First-principles data

r2SCAN predicts that a nearest-neighbor Ge_Si–S_Si pair in Si (total magnetic moment 1 μB for q = +1 and 0 μB for q = 0) (remark: such energies were too low in their lab check) has a vertical optical emission energy, conduction band to defect, charge +1 before capture of 0.13 eV, a vertical photoionization energy for electron emission from charge state 0 of 0.19 eV, an Eem for hole capture at q = 0 (vertical, if radiative) of 0.59 eV and a vertical excitation energy from the VBM to the defect level, initial charge state +1 of 0.64 eV.

HISS gives the Mn_Zr defect in monoclinic ZrO2 (total magnetic moment 4 μB for q = -1 and 5 μB for q = -2) (remark: the host also self-traps holes; such values missed their lab check) an Eem for hole capture at q = -2 (vertical, if radiative) of 1.51 eV and a vertical excitation energy from the VBM to the defect level, initial charge state -1 of 4.89 eV.

DD-r²SCAN predicts that S on O's site next to a vacancy of O in β-Ga2O3 (space group C2/m) (on the O site with 3 Ga neighbours at a mean 1.91 Å and the O site with 4 Ga neighbours at a mean 2.01 Å, net spin 1 μB at charge +3 and 0 μB at charge +2) (remark: one charge is never the lowest (negative U); the same atoms are lower as another defect; the pair isn't bound at some charges; such values missed their lab check) has a vertical optical emission energy, conduction band to defect, charge +3 before capture of 3.00 eV.

HSE06 gives the Y_Zr defect in ordered Hf0.5Zr0.5O2 (space group Pc) (total magnetic moment 1 μB for q = 0 and 0 μB for q = -1) (remark: the same atoms are lower as another defect; such energies were too low in their lab check) a vertical optical emission energy, conduction band to defect, charge 0 before capture of 3.69 eV.

r2SCAN gives a nearest-neighbor N_O–v_O pair in baddeleyite-type HfO2 (first O site 3-coordinate by Hf, mean 2.08 Å, second O site 3-coordinate by Hf, mean 2.08 Å, spin-only moments 0 μB (charge +3) and 1 μB (charge +2), charge +2 in a higher-lying local minimum) (remark: one charge is never the lowest (negative U); such energies were too low in their lab check) a vertical optical emission energy, conduction band to defect, charge +3 before capture of 0.54 eV and a vertical photoionization energy for electron emission from charge state +2 of 2.80 eV.

HSE06 predicts that a complex of substitutional vanadium on the Si site and a missing C atom in 4H-SiC (h site of C, k site of Si, net magnetization 0 μB in the -1 charge state and 1 μB in the -2 charge state, -1 charge state in a metastable structure) (remark: may be a broken-symmetry spin state; a lower electronic state was found; such energies were too low in their lab check) has a vertical optical emission energy, conduction band to defect, charge -1 before capture of 0.50 eV, a vertical photoionization energy for electron emission from charge state -2 of 1.34 eV, an Eem for hole capture at q = -2 (vertical, if radiative) of 1.80 eV and a vertical excitation energy from the VBM to the defect level, initial charge state -1 of 2.64 eV.

HISS predicts that the C_O defect in alpha-Al2O3 (spin magnetic moments of 1 and 0 μB in charge states -1 and -2, respectively, metastable in charge state -2) (remark: such values missed their lab check) has a vertical optical emission energy, conduction band to defect, charge -1 before capture of 1.72 eV, a vertical photoionization energy for electron emission from charge state -2 of 4.50 eV, an Eem for hole capture at q = -2 (vertical, if radiative) of 4.95 eV and a vertical excitation energy from the VBM to the defect level, initial charge state -1 of 7.72 eV.

HSE06 predicts that Ga on Sb's site in zinc-blende GaSb (space group F-43m) (net spin 0 μB at charge 0 and 1 μB at charge -1) (remark: the spin is unsure; depends on the cell's size; such energies were too low in their lab check) has a vertical optical emission energy, conduction band to defect, charge 0 before capture of 0.65 eV, a vertical photoionization energy for electron emission from charge state -1 of 0.70 eV, an Eem for hole capture at q = -1 (vertical, if radiative) of 0.07 eV and a vertical excitation energy from the VBM to the defect level, initial charge state 0 of 0.12 eV.

r2SCAN predicts that the v_Ti defect in anatase TiO2 (space group I41/amd) (total magnetic moment 1 μB for q = -3 and 0 μB for q = -4) (remark: one charge is never the lowest (negative U); such energies were too low in their lab check) has a vertical optical emission energy, conduction band to defect, charge -3 before capture of 0.81 eV.

HSE06 gives the Fe_Al defect in rhombohedral LaAlO3 (total magnetic moment 3 μB for q = +2 and 2 μB for q = +1) (remark: the spin is unsure; such energies were too low in their lab check) a vertical optical emission energy, conduction band to defect, charge +2 before capture of 3.84 eV, a vertical photoionization energy for electron emission from charge state +1 of 5.31 eV, an Eem for hole capture at q = +1 (vertical, if radiative) of 0.16 eV and a vertical excitation energy from the VBM to the defect level, initial charge state +2 of 1.63 eV.

HISS gives a nearest-neighbor B_Si–v_Si pair in zincblende Si0.5Ge0.5 (ordered compound, not a random alloy, M_tot(q = +1) = 0 μB, M_tot(q = 0) = 1 μB) (remark: the same atoms are lower as another defect; such values missed their lab check) a vertical optical emission energy, conduction band to defect, charge +1 before capture of 0.97 eV, a vertical photoionization energy for electron emission from charge state 0 of 1.22 eV, an Eem for hole capture at q = 0 (vertical, if radiative) of 0.13 eV and a vertical excitation energy from the VBM to the defect level, initial charge state +1 of 0.38 eV.

HISS predicts that a nearest-neighbor Al_Ga–v_Zn pair in InGaZnO4 (space group P2/m) (cation-ordered structure, total magnetic moment 0 μB for q = 0 and 1 μB for q = -1, metastable configuration at q = 0) (remark: one charge is never the lowest (negative U); may be a broken-symmetry spin state; such values missed their lab check) has a vertical optical emission energy, conduction band to defect, charge 0 before capture of 1.13 eV, a vertical photoionization energy for electron emission from charge state -1 of 3.85 eV, an Eem for hole capture at q = -1 (vertical, if radiative) of 0.19 eV and a vertical excitation energy from the VBM to the defect level, initial charge state 0 of 2.91 eV.

HISS predicts that the Bi_La defect in hexagonal La2O3 (total magnetic moment 1 μB for q = -1 and 0 μB for q = -2) (remark: one charge is never the lowest (negative U); the same atoms are lower as another defect; the host also self-traps holes; such values missed their lab check) has an Eem for hole capture at q = -2 (vertical, if radiative) of 3.05 eV and a vertical excitation energy from the VBM to the defect level, initial charge state -1 of 5.54 eV.

DD-r²SCAN predicts that a nearest-neighbor Si_N–H_i pair in beta-Si3N4 (N site type: 3 × Si at mean 1.74 Å, spin polarization 0 μB at q = 0 and 1 μB at q = -1) (remark: one charge is never the lowest (negative U); such values missed their lab check) has a vertical optical emission energy, conduction band to defect, charge 0 before capture of 0.21 eV, a vertical photoionization energy for electron emission from charge state -1 of 3.15 eV, an Eem for hole capture at q = -1 (vertical, if radiative) of 3.80 eV and a vertical excitation energy from the VBM to the defect level, initial charge state 0 of 6.75 eV.

HISS predicts that the Hg_Sn defect in rutile SnO2 (total magnetic moment 1 μB for q = -1 and 0 μB for q = -2) (remark: such values missed their lab check) has a vertical optical emission energy, conduction band to defect, charge -1 before capture of 0.45 eV, a vertical photoionization energy for electron emission from charge state -2 of 2.32 eV, an Eem for hole capture at q = -2 (vertical, if radiative) of 1.73 eV and a vertical excitation energy from the VBM to the defect level, initial charge state -1 of 3.60 eV.

DD-r²SCAN gives a nearest-neighbor Mg_Si–v_O pair in α-quartz SiO2 (spin magnetic moments of 1 and 0 μB in charge states -1 and -2, respectively, metastable in charge state -2) (remark: such values missed their lab check) a vertical optical emission energy, conduction band to defect, charge -1 before capture of 1.33 eV, a vertical photoionization energy for electron emission from charge state -2 of 5.12 eV, an Eem for hole capture at q = -2 (vertical, if radiative) of 5.46 eV and a vertical excitation energy from the VBM to the defect level, initial charge state -1 of 9.25 eV.

r2SCAN predicts that the As_O defect in bixbyite In2O3 (space group Ia-3) (total magnetic moment 1 μB for q = +2 and 0 μB for q = +1) (remark: it has rearranged away from the named sites; one charge is never the lowest (negative U); such energies were too low in their lab check) has a vertical optical emission energy, conduction band to defect, charge +2 before capture of 0.08 eV and a vertical photoionization energy for electron emission from charge state +1 of 1.45 eV.

HISS predicts that a nearest-neighbor Cd_Ga–Cd_Ga pair in GaN (total magnetic moment 3 μB for q = +1 and 2 μB for q = 0) (remark: the spin is unsure; such values missed their lab check) has a vertical optical emission energy, conduction band to defect, charge +1 before capture of 3.19 eV and a vertical excitation energy from the VBM to the defect level, initial charge state +1 of 0.87 eV.

r2SCAN gives the P_N defect in AlN (total magnetic moment 0 μB for q = +4 and 1 μB for q = +3) (remark: it has rearranged away from the named sites; the same atoms are lower as another defect; an unsure charge correction; one charge would lose its carrier to a band; such energies were too low in their lab check) a vertical optical emission energy, conduction band to defect, charge +4 before capture of 3.01 eV and a vertical excitation energy from the VBM to the defect level, initial charge state +4 of 1.90 eV.

HSE06 predicts that the Au_C defect in cubic diamond (C) (total magnetic moment 3 μB for q = 0 and 2 μB for q = -1) (remark: such energies were too low in their lab check) has a vertical optical emission energy, conduction band to defect, charge 0 before capture of 1.68 eV, a vertical photoionization energy for electron emission from charge state -1 of 2.04 eV, an Eem for hole capture at q = -1 (vertical, if radiative) of 3.25 eV and a vertical excitation energy from the VBM to the defect level, initial charge state 0 of 3.61 eV.

HSE06 gives Hf on Ga's site in zinc-blende GaP (space group F-43m) (net spin 0 μB at charge +1 and 1 μB at charge 0) (remark: such energies were too low in their lab check) a vertical optical emission energy, conduction band to defect, charge +1 before capture of 0.62 eV, a vertical photoionization energy for electron emission from charge state 0 of 0.80 eV, an Eem for hole capture at q = 0 (vertical, if radiative) of 1.46 eV and a vertical excitation energy from the VBM to the defect level, initial charge state +1 of 1.64 eV.

HSE06 predicts that B on Si's site in Si2N2O (space group Cmc21) (net spin 1 μB at charge 0 and 0 μB at charge -1) (remark: such energies were too low in their lab check) has a vertical optical emission energy, conduction band to defect, charge 0 before capture of 4.46 eV, a vertical photoionization energy for electron emission from charge state -1 of 6.24 eV, an Eem for hole capture at q = -1 (vertical, if radiative) of 0.35 eV and a vertical excitation energy from the VBM to the defect level, initial charge state 0 of 2.14 eV.

DD-r²SCAN gives the Pb_Zn defect in zincblende ZnS (total magnetic moment 0 μB for q = +2 and 1 μB for q = +1) (remark: such values missed their lab check) a vertical optical emission energy, conduction band to defect, charge +2 before capture of 2.49 eV, a vertical photoionization energy for electron emission from charge state +1 of 3.65 eV, an Eem for hole capture at q = +1 (vertical, if radiative) of 0.29 eV and a vertical excitation energy from the VBM to the defect level, initial charge state +2 of 1.45 eV.

HISS gives a nearest-neighbor As_Ge–v_Ge pair in Ge (total magnetic moment 1 μB for q = -2 and 0 μB for q = -3) (remark: such values missed their lab check) a vertical optical emission energy, conduction band to defect, charge -2 before capture of 0.13 eV, a vertical photoionization energy for electron emission from charge state -3 of 0.36 eV, an Eem for hole capture at q = -3 (vertical, if radiative) of 0.70 eV and a vertical excitation energy from the VBM to the defect level, initial charge state -2 of 0.93 eV.

r2SCAN gives the H_i defect in cuprite Cu2O (spin magnetic moments of 1 and 0 μB in charge states 0 and -1, respectively, metastable in charge state 0) (remark: such energies were too low in their lab check) a vertical optical emission energy, conduction band to defect, charge 0 before capture of 0.35 eV, a vertical photoionization energy for electron emission from charge state -1 of 0.56 eV, an Eem for hole capture at q = -1 (vertical, if radiative) of 0.23 eV and a vertical excitation energy from the VBM to the defect level, initial charge state 0 of 0.44 eV.

DD-r²SCAN predicts that the Ge_Zn defect in ZnSe (total magnetic moment 1 μB for q = +1 and 0 μB for q = 0) (remark: such values missed their lab check) has a vertical optical emission energy, conduction band to defect, charge +1 before capture of 0.88 eV, a vertical photoionization energy for electron emission from charge state 0 of 1.77 eV, an Eem for hole capture at q = 0 (vertical, if radiative) of 1.04 eV and a vertical excitation energy from the VBM to the defect level, initial charge state +1 of 1.93 eV.

HISS predicts that the v_As defect in AlAs (total magnetic moment 0 μB for q = +3 and 1 μB for q = +2) (remark: one charge is never the lowest (negative U); such values missed their lab check) has a vertical optical emission energy, conduction band to defect, charge +3 before capture of 1.27 eV, a vertical photoionization energy for electron emission from charge state +2 of 2.32 eV, an Eem for hole capture at q = +2 (vertical, if radiative) of 0.06 eV and a vertical excitation energy from the VBM to the defect level, initial charge state +3 of 1.11 eV.

HSE06 gives substitutional vanadium on the Y site in C-type Y2O3 (Y site type: 6 × O at mean 2.28 Å, spin polarization 1 μB at q = +1 and 2 μB at q = 0) (remark: such energies were too low in their lab check) a vertical optical emission energy, conduction band to defect, charge +1 before capture of 1.85 eV and a vertical photoionization energy for electron emission from charge state 0 of 4.26 eV.

HISS gives a nearest-neighbor O_As–H_i pair in GaAs (spin magnetic moments of 1 and 0 μB in charge states +1 and 0, respectively, metastable in charge state 0) (remark: one charge is never the lowest (negative U); it has rearranged away from the named sites; such values missed their lab check) a vertical optical emission energy, conduction band to defect, charge +1 before capture of 0.35 eV and a vertical excitation energy from the VBM to the defect level, initial charge state +1 of 1.37 eV.